Calculated properties

the half-Heusler NiSbZn (110) surface (8.3 Å film) was studied in GGA-PBEsol, where its ⟨dNN⟩ equals 2.466 angstrom, its distance between the top and bottom atomic planes of the slab equals 6.508 angstrom and its closest atom–atom distance equals 2.389 angstrom.
Within GGA-PBE, the Se4Ti3 (0001) surface (space group P6_3/m) (7.1 Å film) is found to have a ⟨dNN⟩ of 2.477 angstrom, a distance between the top and bottom atomic planes of the slab of 6.246 angstrom and a closest atom–atom distance of 2.440 angstrom.
the CNTi2V2 (100) surface (space group C2/m) (6.8 Å film) was studied in GGA-PBEsol, where its ⟨dNN⟩ equals 1.977 angstrom, its distance between the top and bottom atomic planes of the slab equals 6.150 angstrom and its closest atom–atom distance equals 1.910 angstrom.
Within GGA-PBE, the HfN3Ti2 (10-10) surface (space group P-3m1) (8.0 Å film) is found to have a ⟨dNN⟩ of 2.034 angstrom, a distance between the top and bottom atomic planes of the slab of 6.820 angstrom and a closest atom–atom distance of 1.957 angstrom.